Simulation summary

[GGA-PBEsol] thallium cobalt chloride TlCoCl3 in P6_3/mmc, Vac_Co^{×} center, 30-atom cell: DOS near E_F (about ±0.4 eV) = 0.408 states/eV per atom, DOS spin polarization near E_F = -61.61 %, net magnetic moment of the simulation cell (spin only) = 9 μB, highest spin magnetic moment among all atomic sites = 2.425 μB
[GGA-PBEsol] Cu-Zn compound CuZn8 in I4/mmm, (110) surface plane, 11.4 Å film (remark: doubtful): DOS near E_F (about ±0.2 eV) = 0.339 states/eV per atom
[r²SCAN] Cu-In compound Cu3In7 in Im-3m, Cu_In^{×} center (4-fold site), 40-atom cell: mean outward relaxation of the nearest neighbours around the defect = -0.077 angstrom, maximum atomic displacement in the host lattice = 0.341 angstrom
[MACE-MPA-0 (machine-learned potential)] GeSi5 in P-6m2, As_Si center (site 2 of 5), 1 in 40: substitution energy E_sub = -0.03 eV
[PET-OMat-S (machine-learned potential)] hcp Ni, Mn_Ni center, 1 in 36: substitution energy E_sub = -0.47 eV
[r²SCAN] MgHg3Zn2S6 in Cm, Ga substituting for Zn (site 1 of 2), 1 in 6: lattice constant a = 15.11 angstrom, unit cell dimension b = 4.001 angstrom, lattice constant c = 9.617 angstrom, mean dopant–neighbour distance over the 4 closest atoms = 2.319 angstrom, relative change in mean atomic volume = 1.040 %
[GGA-PBEsol] Fe6Ga4Si3Ge5 in Amm2: DOS near E_F (about ±0.4 eV) = 0.431 states/eV per atom, formation energy referenced to the Cmcm phases of Fe3Ga2Si4 and Fe3Ga2Ge4 = 7.195 meV per atom
[PET-OMat-S (machine-learned potential)] Y6PAs5 in C2/m, Vac_As^{×} center (site 3 of 3), 36-atom cell, from the pure elements: defect formation enthalpy ΔH_f = 3.02 eV
[HSE] hafnium copper silicide Hf3Cu4Si2 in P-62m, Hf_Cu^{×} center (12-fold site), 27-atom cell, from the pure elements (remark: doubtful: it includes the strain energy of another functional's geometry): defect formation enthalpy ΔH_f = 1.72 eV
[GGA-PBEsol] barium copper bismuth arsenide BaCuBiAs in P4/nmm: DOS near E_F (about ±0.2 eV) = 0.536 states/eV per atom
[AM05] cesium gold bromide Cs5AuBr4 in I4/mmm, (100) surface plane, 10.2 Å film: ionization energy = 4.08 eV
[MACE-MPA-0 (machine-learned potential)] gallium aluminum oxide GaAlO3 in R3c: bulk modulus = 219 GPa
[r²SCAN+D3(BJ)-ATM] strontium calcium iodide Sr2CaI6, Vac_I^{×} center (next to 3 Sr) in a sheet, 45-atom cell, from the pure elements (remark: doubtful: it includes the strain energy of another functional's geometry): defect formation enthalpy ΔH_f = 4.03 eV
[mBEEF] MgB2GeO6 in R-3, Vac_O^{×} center, 40-atom cell, from the pure elements (remark: doubtful: it includes the strain energy of another functional's geometry): defect formation enthalpy ΔH_f = 5.95 eV
[AM05] Mg3BN3 in P4/mmm, Hg_B center, 1 in 8 (remark: doubtful): net magnetic moment of the simulation cell (spin only) = 0.000 μB, highest spin magnetic moment among all atomic sites = 0.000 μB
[BEEF-vdW] Ta5Ru6Ni in Immm, (001) surface, 19.1 Å film: DOS near E_F (about ±0.2 eV) = 0.674 states/eV per atom
[r²SCAN] Sr2ZrGeO6 in Fm-3m, In_Ge center, 1 in 4 (remark: doubtful: the cell's symmetry or starting geometry may have kept it from a lower structure): net magnetic moment of the simulation cell (spin only) = 0.989 μB, highest spin magnetic moment among all atomic sites = 0.111 μB
[GGA-PBEsol] strontium platinum silicide SrPt2Si in P6_222, (11-20) surface plane, 7.2 Å film: DOS near E_F (about ±0.2 eV) = 0.514 states/eV per atom
[PET-OMat-S (machine-learned potential)] Ta-W-Al compound Ta5W4Al in P4/mmm: E_f = -0.10 eV per atom
[GGA-PBEsol] Ba-Zn compound Ba4Zn3 in R-3m, Vac_Zn^{×} center (8-fold site), 28-atom cell: DOS near E_F (about ±0.4 eV) = 1.109 states/eV per atom
[r²SCAN] copper gold indium antimonide Cu3AuInSb in R3m: mass per unit volume = 10.31 g/cm³, average nearest-neighbor distance = 2.725 angstrom, lattice constant a = 5.186 angstrom, lattice constant c = 12.95 angstrom, average bond length from Cu to its 6 closest atoms = 2.604 angstrom, average bond length from Au to its 6 closest atoms = 2.627 angstrom
[GGA-PBEsol] VWRu2Ni4Si10 in C2: DOS near E_F (about ±0.4 eV) = 0.321 states/eV per atom, formation energy referenced to the Imm2 phases of WRuNi2Si5 and VRuNi2Si5 = -4.576 meV per atom
[HSE] AgIn2SbSe2 in I-4m2: calculated E_gap = 0.22 eV
[r²SCAN] La-Y-Ag-Zn compound LaYAgZn in F-43m, (110) surface plane, 7.7 Å film: vacuum work function = 3.14 eV